transition-state theory on HSE06-D3(BJ)//r2SCAN+rVV10 with a ωB97M-V cluster correction gives the etch step (*Si)(*SiH)2Si(OH) + H2O(g) + H2O(g) → (*Si)(*SiH)Si(OH)2 + *SiH2 + H2O(g) (H2O breaking the Si-Si chain bond, with a second H2O as the proton's relay) on H/Si(110) at a coverage of one H on every top-layer Si atom (simulation cell of 1.25 nm²) (remark: r2SCAN+rVV10 missed its lab check on barriers; a lower path may exist) a common logarithm of the rate coefficient in s⁻¹ for crossing the barrier from the adsorbed state at 25 °C of -29.2, a common logarithm of the rate coefficient in s⁻¹ for crossing the barrier from the adsorbed state at 250 °C of -12.0 and a common logarithm of the rate coefficient in s⁻¹ for crossing the barrier from the adsorbed state at 600 °C of -2.9.

transition-state theory on rev-vdW-DF2//r2SCAN+rVV10 predicts that the reaction O-Zr(NMe2)3* + NH3 → O-Zr(NH2)(NMe2)2* + HNMe2 (co-reactant's ligand exchange; following O-H* + Zr(NMe2)4 → O-Zr(NMe2)3* + HNMe2; the grafted Zr is bonded to one O and one OH of the surface) on α-cristobalite SiO₂(101) with 4.9 Q3 silanols (single Si-OH) per nm² (A = 1.63 nm² per surface cell) (remark: r2SCAN+rVV10 missed its lab check on barriers; a barrierless path may exist; a lower path may exist) has a log10 of the rate coefficient in s⁻¹ for crossing the barrier out of the adsorbed state at 300 °C of 3.5 and a log10 of the rate coefficient in s⁻¹ for crossing the barrier out of the adsorbed state at 400 °C of 4.8.

transition-state theory on HSE06-D3(BJ)//r2SCAN+rVV10 predicts that the reaction O-H* + O-Sn(NMe2)3* → (O)2Sn(NMe2)2* + HNMe2 (later ligand exchange; following O-H* + Sn(NMe2)4 → O-Sn(NMe2)3* + HNMe2; the grafted Sn is bonded to one O and one OH of the surface) on (010)-oriented β-Ga₂O₃ with a hydroxylated surface, 5.8 terminal and 5.8 bridge-bonded OH per nm² (A = 1.37 nm² per surface cell) (remark: r2SCAN+rVV10 missed its lab check on barriers; a higher saddle may lie on the way; the products lie above the transition state) has a log10[k(100 °C)/s⁻¹], starting from the first state of the path of 10.1, a log10[k(200 °C)/s⁻¹], starting from the first state of the path of 10.6, a log10[k(300 °C)/s⁻¹], starting from the first state of the path of 10.9 and a log10[k(400 °C)/s⁻¹], starting from the first state of the path of 11.1.

transition-state theory on RPBE//r2SCAN+rVV10 gives the etch step (*Ge)2(*GeH)Ge(OH) + HF(g) + H2O(g) → (*Ge)2(*GeH)GeF + H2O(g) + H2O(g) (HF replacing OH, with H2O as the proton's relay) on Ge(100)-(2×1) with one OH and one H on each dimer, all OH on the same side of the dimer row (at a site where one Ge atom starts bonded to O at 1.80, Ge at 2.44, Ge at 2.45, Ge at 2.51 Å, 1.28 nm² cell) (remark: r2SCAN+rVV10 missed its lab check on barriers; the products lie above the transition state) a log10 of the unimolecular rate constant in s⁻¹ at 25 °C, adsorbed state to transition state of 4.3, a log10 of the unimolecular rate constant in s⁻¹ at 250 °C, adsorbed state to transition state of 7.7 and a log10 of the unimolecular rate constant in s⁻¹ at 600 °C, adsorbed state to transition state of 9.5.

transition-state theory on rev-vdW-DF2//r2SCAN+rVV10 gives the reaction SiH3CH3(g) → SiH2CH3* + H* (dissociative adsorption) at the two atoms of one dimer (bare Ge and bare Ge) on unpassivated, adsorbate-free Si(001) surface, 2×1 (A = 2.36 nm² per surface cell) (remark: r2SCAN+rVV10 missed its lab check on barriers) a log10 of the rate coefficient in s⁻¹ for crossing the barrier out of the adsorbed state at 800 °C of 9.2 and a log10 of the rate coefficient in s⁻¹ for crossing the barrier out of the adsorbed state at 1000 °C of 9.6.

transition-state theory on r2SCAN+rVV10 gives the ligand transfer F* + B(CH3)3 → CH3* + BF(CH3)2, which hands CH3 to a top Zn atom (originally bonded to 4 F and 1 O) on fluorinated (101̄0) facet of wurtzite-phase ZnO carrying 11.9 F per square nanometre (surface area of 1.34 nm² per cell) (remark: this method missed its lab check on barriers; the surface is metastable, as it has a lower form) a log10 of the unimolecular rate constant in s⁻¹ at 150 °C, adsorbed state to transition state of 5.8, a log10 of the unimolecular rate constant in s⁻¹ at 250 °C, adsorbed state to transition state of 7.2 and a log10 of the unimolecular rate constant in s⁻¹ at 350 °C, adsorbed state to transition state of 8.1.

transition-state theory on HSE06-D3(BJ)//r2SCAN+rVV10 predicts that the reaction O-H* + Si(OEt)4 → O-Si(OEt)3* + EtOH (first ligand exchange) on amorphous InGaZnO₄ with 6.9 OH groups per square nanometer (A = 1.16 nm² per surface cell) (remark: r2SCAN+rVV10 missed its lab check on barriers; a more strongly bound state lies off this path; one patch of a glass that a learned potential made) has a log10 of the rate coefficient in s⁻¹ for crossing the barrier out of the adsorbed state at 100 °C of 3.9, a log10 of the rate coefficient in s⁻¹ for crossing the barrier out of the adsorbed state at 200 °C of 5.6, a log10 of the rate coefficient in s⁻¹ for crossing the barrier out of the adsorbed state at 300 °C of 6.7 and a log10 of the rate coefficient in s⁻¹ for crossing the barrier out of the adsorbed state at 400 °C of 7.5.

transition-state theory on r2SCAN+rVV10 gives the ligand transfer F* + BCl3 → Cl* + BFCl2, which hands Cl to a top Hf atom (originally bonded to 5 F and 3 O; already with 2 Cl in place of as many F; already 2.8 Å from its original site) on fluorinated (1̄11)-oriented slab of monoclinic HfO₂ with 18.3 × 10¹⁴ fluorine atoms per cm² (surface area of 1.31 nm² per cell) (remark: this method missed its lab check on barriers; a higher saddle may lie on the way; other bonds change too; the products lie above the transition state; the saddle covers only a later part of the step; the starting surface has a lower form; the surface is metastable, as it has a lower form) a log10 of the unimolecular rate constant in s⁻¹ at 150 °C, adsorbed state to transition state of 10.7, a log10 of the unimolecular rate constant in s⁻¹ at 250 °C, adsorbed state to transition state of 11.1 and a log10 of the unimolecular rate constant in s⁻¹ at 350 °C, adsorbed state to transition state of 11.5.

transition-state theory on RPBE//r2SCAN+rVV10 predicts that the reaction C2H5* → H* + C2H4(g) (β-hydride elimination; the group's β H atom goes to the Si atom that bore the alkyl) at two neighbouring top atoms (Si-C2H5 and Si-H) on otherwise H-covered 4H-SiC(0001) (A = 0.98 nm² per surface cell) (remark: not checked against measurements) has a log10[k(1100 °C)/s⁻¹] of 0.2, a log10[k(1350 °C)/s⁻¹] of 2.2 and a log10[k(1600 °C)/s⁻¹] of 3.7.

transition-state theory on rev-vdW-DF2//r2SCAN+rVV10 gives the reaction NH3(g) → NH2* + H* (dissociative adsorption; NH2 goes to the Al rest atom and H to the Al adatom) at an adatom and the nearest rest atom (bare Al and bare Al) on 2×2 Al-adatom reconstruction of clean AlN(0001) (in-plane supercell area of 1.00 nm²) (remark: r2SCAN+rVV10 missed its lab check on barriers) a common logarithm of the rate coefficient in s⁻¹ for reaction from the adsorbed state at T = 1100 °C of 10.3, a common logarithm of the rate coefficient in s⁻¹ for reaction from the adsorbed state at T = 1350 °C of 10.7 and a common logarithm of the rate coefficient in s⁻¹ for reaction from the adsorbed state at T = 1600 °C of 11.0.

transition-state theory on HSE06-D3(BJ)//r2SCAN+rVV10 predicts that the reaction N-H* + Zr(NEtMe)4 → N-Zr(NEtMe)3* + HNEtMe (first ligand exchange) on NH₂/NH-terminated β-Si₃N₄(0001) (6.0 NH₂ nm⁻², 6.0 NH nm⁻²) (A = 1.50 nm² per surface cell) (remark: r2SCAN+rVV10 missed its lab check on barriers) has a log10 of the rate coefficient in s⁻¹ for crossing the barrier out of the adsorbed state at 100 °C of 3.4, a log10 of the rate coefficient in s⁻¹ for crossing the barrier out of the adsorbed state at 200 °C of 5.3, a log10 of the rate coefficient in s⁻¹ for crossing the barrier out of the adsorbed state at 300 °C of 6.6 and a log10 of the rate coefficient in s⁻¹ for crossing the barrier out of the adsorbed state at 400 °C of 7.5.

transition-state theory on r2SCAN+rVV10 gives the reaction O-H* + O-Zr(NMe2)3* → (O)2Zr(NMe2)2* + HNMe2 (later ligand exchange; following O-H* + Zr(NMe2)4 → O-Zr(NMe2)3* + HNMe2; the grafted Zr is bonded to one O and two OH of the surface) on hydroxylated (0001) surface of α-Al₂O₃ with a bridging OH density of 15.3 nm⁻² (A = 1.37 nm² per surface cell) (remark: this method missed its lab check on barriers; the products lie above the transition state) a log10[k(100 °C)/s⁻¹] of 11.9, a log10[k(200 °C)/s⁻¹] of 12.1, a log10[k(300 °C)/s⁻¹] of 12.1 and a log10[k(400 °C)/s⁻¹] of 12.2.